Calculated properties

Calculations on the aqueous conversion of [Ru(C5H8NO4)(OH)(H2O)3]⁺ (octahedral, doublet, ligand bound by 1 amine N and 1 carboxyl O, protonated at carboxyl O) to [Ru(C5H8NO4)(OH)(H2O)2]⁺ (octahedral, doublet, ligand bound by 1 amine N and 2 carboxyl O, protonated at carboxyl O) (balanced by liquid water; ligand, in any protonation state: L-glutamate) with ωB97M-V/SMD//B3LYP-D4 with no outer waters (remark: not checked against measurements) yield a ΔG°(25 °C) of 5.3 kJ mol⁻¹.

Calculations on the aqueous conversion of [NiF2(H2O)4] (octahedral, triplet) to [NiF2(H2O)3] (square pyramidal, triplet) (balanced by liquid water) with ωB97M-V/SMD//B3LYP-D4 with no outer waters (remark: not checked against measurements) yield a ΔG°(25 °C) of 13.8 kJ mol⁻¹.

Calculations on the aqueous conversion of [BaCl(OH)(H2O)7] (distorted tricapped trigonal prismatic, singlet) to [BaCl(OH)(H2O)3] (trigonal bipyramidal, singlet) (balanced by liquid water) with r2SCAN-D4/SMD//B3LYP-D4 with no outer waters (remark: not checked against measurements) yield a ΔG°(25 °C) of 19.9 kJ mol⁻¹.

Calculations on the aqueous conversion of [Cu(CH2N5)2(H2O)3] (square pyramidal, doublet, ligand bound by 2 ring N) to [Cu(CH2N5)2(H2O)2] (square planar, doublet, ligand bound by 2 ring N) (balanced by liquid water; ligand, in any protonation state: 5-aminotetrazolate) with ωB97M-V/SMD//B3LYP-D4 with no outer waters (remark: not checked against measurements) yield a ΔG°(25 °C) of 9.0 kJ mol⁻¹.

With LC-ωPBE-D3(BJ)/SMD//B3LYP-D4 with no outer waters, we obtain for the aqueous conversion of [Fe(CN)(H2O)5]⁺ (octahedral, quintet, ligand bound by 1 C) to [Fe(CN)(H2O)4]⁺ (trigonal bipyramidal, quintet, ligand bound by 1 C) (balanced by liquid water; ligand, in any protonation state: cyanide) (remark: not checked against measurements) a ΔG°(25 °C) of 6.6 kJ mol⁻¹.

Calculations on the aqueous conversion of [Mn(C6H5O7)(H2O)4]⁻ (octahedral, sextet, ligand bound by 2 carboxyl O, protonated at alcohol O) to [Mn(C6H5O7)(H2O)3]⁻ (octahedral, sextet, ligand bound by 1 alcohol OH and 2 carboxyl O, protonated at coordinated alcohol O) (balanced by liquid water; ligand, in any protonation state: citrate) with LC-ωPBE-D3(BJ)/SMD//B3LYP-D4 with no outer waters (remark: not checked against measurements) yield a ΔG°(25 °C) of -28.6 kJ mol⁻¹.

With PBE0-D3(BJ)/SMD//B3LYP-D4 with no outer waters, we obtain for the aqueous conversion of [CeBr(H2O)8]²⁺ (tricapped trigonal prismatic, doublet) to [CeBr(H2O)6]²⁺ (pentagonal bipyramidal, doublet) (balanced by liquid water) (remark: not checked against measurements) a ΔG°(25 °C) of 10.1 kJ mol⁻¹.

With LC-ωPBE-D3(BJ)/SMD//B3LYP-D4 with no outer waters, we obtain for the aqueous conversion of [La(HPO4)(H2O)8]⁺ (capped square antiprismatic, singlet, ligand bound by 1 phosphoryl O, protonated at phosphoryl O) to [La(HPO4)(H2O)7]⁺ (tricapped trigonal prismatic, singlet, ligand bound by 2 phosphoryl O, protonated at phosphoryl O) (balanced by liquid water; ligand, in any protonation state: phosphate) (remark: not checked against measurements) a ΔG°(25 °C) of -6.6 kJ mol⁻¹.

With ωB97M-V/SMD//B3LYP-D4 with 12 explicit outer waters and a learned potential's vibrations, we obtain for the aqueous conversion of [TaCl2(OH)4]⁻ (octahedral, singlet) to [TaOCl2(OH)2(H2O)]⁻ (octahedral, singlet) (balanced by liquid water) (remark: not checked against measurements; unsure by about 10 kJ/mol) a ΔG°(25 °C) of 14.0 kJ mol⁻¹.

Calculations on the aqueous conversion of [SnF2(H2O)4]²⁺ (octahedral, singlet) to [SnF2(H2O)5]²⁺ (pentagonal bipyramidal, singlet) (balanced by liquid water) with PBE0-D3(BJ)/SMD//B3LYP-D4 with no outer waters (remark: not checked against measurements) yield a ΔG°(25 °C) of 15.3 kJ mol⁻¹.

With PBE0-D3(BJ)/SMD//B3LYP-D4 with no outer waters, we obtain for the aqueous conversion of [Ti(C6H11NO4)(OH)2] (distorted octahedral, singlet, ligand bound by 1 alcohol O, 1 alcohol OH, 1 amine N and 1 carboxyl O, protonated at coordinated alcohol O) to [Ti(C6H10NO4)(OH)] (trigonal bipyramidal, singlet, ligand bound by 2 alcohol O, 1 amine N and 1 carboxyl O) (balanced by liquid water; ligand, in any protonation state: bicinate) (remark: not checked against measurements) a ΔG°(25 °C) of -1.0 kJ mol⁻¹.

Calculations on the aqueous conversion of [Sn(C2H8N2)(H2O)2]²⁺ (distorted seesaw, singlet, ligand bound by 2 amine N) to [Sn(C2H9N2)(OH)(H2O)3]²⁺ (square pyramidal, singlet, ligand bound by 1 amine N, protonated at amine N) (balanced by liquid water; ligand, in any protonation state: ethylenediamine) with LC-ωPBE-D3(BJ)/SMD//B3LYP-D4 with no outer waters (remark: not checked against measurements) yield a ΔG°(25 °C) of 26.1 kJ mol⁻¹.

With LC-ωPBE-D3(BJ)/SMD//B3LYP-D4 with no outer waters, we obtain for the aqueous conversion of [VO2(C2H3O2)(OH)]⁻ (tetrahedral, singlet, ligand bound by 1 carboxyl O) to [VO2(C2H3O2)(OH)]⁻ (trigonal bipyramidal, singlet, ligand bound by 2 carboxyl O) (ligand, in any protonation state: acetate) (remark: not checked against measurements) a ΔG°(25 °C) of 8.0 kJ mol⁻¹.

With ωB97M-V/SMD//B3LYP-D4 with no outer waters, we obtain for the aqueous conversion of C4H5O5⁻ (singlet, closed by a hydrogen bond from an acidic OH to another of its oxygens, protonated at alcohol O and carboxyl O) to C4H5O5⁻ (singlet, protonated at alcohol O and carboxyl O) (ligand, in any protonation state: L-malate) (remark: not checked against measurements) a ΔG°(25 °C) of 13.6 kJ mol⁻¹.

With PBE0-D3(BJ)/SMD//B3LYP-D4 with no outer waters, we obtain for the aqueous conversion of [Ag(C3H2O4)(H2O)2]⁻ (roughly seesaw, singlet, ligand bound by 2 carboxyl O) to [Ag(C3H2O4)(H2O)]⁻ (trigonal planar, singlet, ligand bound by 2 carboxyl O) (balanced by liquid water; ligand, in any protonation state: malonate) (remark: not checked against measurements) a ΔG°(25 °C) of -4.7 kJ mol⁻¹.

With LC-ωPBE-D3(BJ)/SMD//B3LYP-D4 with no outer waters, we obtain for the aqueous conversion of [Ce(C2H6O7P2)(H2O)7]²⁺ (tricapped trigonal prismatic, singlet, ligand bound by 2 phosphoryl O, protonated at alcohol O and phosphoryl O ×2) to [Ce(C2H7O7P2)(OH)(H2O)6]²⁺ (tricapped trigonal prismatic, singlet, ligand bound by 2 phosphoryl O, protonated at alcohol O and phosphoryl O ×3) (balanced by liquid water; ligand, in any protonation state: 1-hydroxyethane-1,1-diphosphonate) (remark: not checked against measurements) a ΔG°(25 °C) of 9.6 kJ mol⁻¹.

With PBE0-D3(BJ)/SMD//B3LYP-D4 with no outer waters, we obtain for the aqueous conversion of [VO(H2O2)(O2)(H2O)3]⁺ (distorted pentagonal bipyramidal, singlet, ligand bound by 2 O and 1 OH, protonated at O and coordinated O) to [V(O2)2(H2O)3]⁺ (pentagonal bipyramidal, singlet, ligand bound by 4 O) (balanced by liquid water; ligand, in any protonation state: peroxide) (remark: not checked against measurements) a ΔG°(25 °C) of 2.9 kJ mol⁻¹.

With PBE0-D3(BJ)/SMD//B3LYP-D4 with no outer waters, we obtain for the aqueous conversion of [Mn(NH3)(H2O)6]²⁺ (pentagonal bipyramidal, sextet) to [Mn(NH3)(H2O)5]²⁺ (octahedral, sextet) (balanced by liquid water) (remark: not checked against measurements) a ΔG°(25 °C) of -25.2 kJ mol⁻¹.

With r2SCAN-D4/SMD//B3LYP-D4 with no outer waters, we obtain for the aqueous conversion of [Bi(C3H4N2)(H2O)7]³⁺ (dodecahedral, singlet, ligand bound by 1 ring N, protonated at ring N) to [Bi(C3H4N2)(H2O)6]³⁺ (pentagonal bipyramidal, singlet, ligand bound by 1 ring N, protonated at ring N) (balanced by liquid water; ligand, in any protonation state: pyrazole) (remark: not checked against measurements) a ΔG°(25 °C) of 14.3 kJ mol⁻¹.

With ωB97M-V/SMD//B3LYP-D4 with no outer waters, we obtain for the aqueous conversion of [Mo(OH)4(H2O)2] (distorted octahedral, triplet) to [MoO(OH)2(H2O)2] (square pyramidal, singlet) (balanced by liquid water) (remark: not checked against measurements) a ΔG°(25 °C) of 14.5 kJ mol⁻¹.

With ωB97M-V/SMD//B3LYP-D4 with 12 explicit outer waters and a learned potential's vibrations, we obtain for the aqueous conversion of [VO2(C4H4O6)(H2O)]⁻ (trigonal bipyramidal, singlet, ligand bound by 1 alcohol O and 1 carboxyl O, protonated at alcohol O and carboxyl O) to [VO(C4H4O6)(OH)2]⁻ (trigonal bipyramidal, singlet, ligand bound by 1 alcohol O and 1 carboxyl O, protonated at alcohol O and carboxyl O) (balanced by liquid water; ligand, in any protonation state: L-tartrate) (remark: not checked against measurements; unsure by about 10 kJ/mol) a ΔG°(25 °C) of 35.0 kJ mol⁻¹.

With PBE0-D3(BJ)/SMD//B3LYP-D4 with no outer waters, we obtain for the aqueous conversion of [Zn(NH3)5]²⁺ (trigonal bipyramidal, singlet) to [Zn(NH3)5(H2O)]²⁺ (octahedral, singlet) (balanced by liquid water) (remark: not checked against measurements) a ΔG°(25 °C) of 11.9 kJ mol⁻¹.

With LC-ωPBE-D3(BJ)/SMD//B3LYP-D4 with no outer waters, we obtain for the aqueous conversion of [Hg(C2H5NO2)(OH)]⁺ (distorted T-shaped, singlet, ligand bound by 1 amine N and 1 carboxyl O, protonated at carboxyl O) to [Hg(C2H5NO2)(OH)]⁺ (linear, singlet, ligand bound by 1 carboxyl O, protonated at amine N) (ligand, in any protonation state: glycinate) (remark: not checked against measurements) a ΔG°(25 °C) of 2.1 kJ mol⁻¹.

Calculations on the aqueous conversion of [ReO3(H3SiO4)(H2O)2] (octahedral, singlet, ligand bound by 1 O, protonated at O ×3) to [ReO3(H3SiO4)(H2O)] (trigonal bipyramidal, singlet, ligand bound by 1 O, protonated at O ×3) (balanced by liquid water; ligand, in any protonation state: silicate) with ωB97M-V/SMD//B3LYP-D4 with 12 explicit outer waters and a learned potential's vibrations (remark: not checked against measurements; unsure by about 10 kJ/mol) yield a ΔG°(25 °C) of 6.0 kJ mol⁻¹.

Calculations on the aqueous conversion of [Sc(C2H5O7P2)(OH)(H2O)3]⁻ (distorted octahedral, singlet, ligand bound by 2 phosphoryl O, protonated at alcohol O and phosphoryl O) to [Sc(C2H5O7P2)(OH)(H2O)2]⁻ (octahedral, singlet, ligand bound by 3 phosphoryl O, protonated at alcohol O and phosphoryl O) (balanced by liquid water; ligand, in any protonation state: 1-hydroxyethane-1,1-diphosphonate) with PBE0-D3(BJ)/SMD//B3LYP-D4 with no outer waters (remark: not checked against measurements) yield a ΔG°(25 °C) of 12.0 kJ mol⁻¹.

With r2SCAN-D4/SMD//B3LYP-D4 with no outer waters, we obtain for the aqueous conversion of [Sr(C6H4O2)(H2O)6] (distorted dodecahedral, singlet, ligand bound by 2 phenolic O) to [Sr(C6H4O2)(H2O)7] (capped square antiprismatic, singlet, ligand bound by 2 phenolic O) (balanced by liquid water; ligand, in any protonation state: catecholate) (remark: not checked against measurements) a ΔG°(25 °C) of 0.9 kJ mol⁻¹.

With PBE0-D3(BJ)/SMD//B3LYP-D4 with no outer waters, we obtain for the aqueous conversion of [Cd(C6H5N3)(H2O)5]²⁺ (octahedral, singlet, ligand bound by 1 ring N, protonated at ring N) to [Cd(C6H5N3)(H2O)4]²⁺ (trigonal bipyramidal, singlet, ligand bound by 1 ring N, protonated at ring N) (balanced by liquid water; ligand, in any protonation state: benzotriazole) (remark: not checked against measurements) a ΔG°(25 °C) of 8.5 kJ mol⁻¹.

With r2SCAN-D4/SMD//B3LYP-D4 with no outer waters, we obtain for the aqueous conversion of [Ce(C2H4NO2)(OH)(H2O)5]⁺ (distorted dodecahedral, doublet, ligand bound by 1 amine N and 1 carboxyl O) to [Ce(C2H4NO2)(OH)(H2O)4]⁺ (pentagonal bipyramidal, doublet, ligand bound by 1 amine N and 1 carboxyl O) (balanced by liquid water; ligand, in any protonation state: glycinate) (remark: not checked against measurements; Ce's f orbital was held fixed, which can move it by several kJ/mol) a ΔG°(25 °C) of 3.4 kJ mol⁻¹.

Calculations on the aqueous conversion of [RuO(H2O)5]²⁺ (octahedral, triplet) to [Ru(OH)2(H2O)4]²⁺ (octahedral, singlet) (balanced by liquid water) with PBE0-D3(BJ)/SMD//B3LYP-D4 with no outer waters (remark: not checked against measurements) yield a ΔG°(25 °C) of 24.0 kJ mol⁻¹.

With PBE0-D3(BJ)/SMD//B3LYP-D4 with no outer waters, we obtain for the aqueous conversion of [Si(C7H5O3)(OH)3] (tetrahedral, singlet, ligand bound by 1 carboxyl O, protonated at phenolic O) to [Si(C7H4O3)(OH)2] (tetrahedral, singlet, ligand bound by 1 carboxyl O and 1 phenolic O) (balanced by liquid water; ligand, in any protonation state: salicylate) (remark: not checked against measurements) a ΔG°(25 °C) of 11.0 kJ mol⁻¹.

Calculations on the aqueous conversion of [VO(C3H2O4)(OH)(H2O)2] (distorted octahedral, singlet, ligand bound by 2 carboxyl O) to [VO2(C3H3O4)(H2O)2] (trigonal bipyramidal, singlet, ligand bound by 1 carboxyl O, protonated at carboxyl O) (balanced by liquid water; ligand, in any protonation state: malonate) with r2SCAN-D4/SMD//B3LYP-D4 with no outer waters (remark: not checked against measurements) yield a ΔG°(25 °C) of 13.2 kJ mol⁻¹.

Calculations on the aqueous conversion of [Zn(C3H6NO3)(H2O)4]⁺ (octahedral, singlet, ligand bound by 1 amine N and 1 carboxyl O, protonated at alcohol O) to [Zn(C3H6NO3)(H2O)3]⁺ (square pyramidal, singlet, ligand bound by 1 amine N and 1 carboxyl O, protonated at alcohol O) (balanced by liquid water; ligand, in any protonation state: L-serinate) with LC-ωPBE-D3(BJ)/SMD//B3LYP-D4 with no outer waters (remark: not checked against measurements) yield a ΔG°(25 °C) of -1.5 kJ mol⁻¹.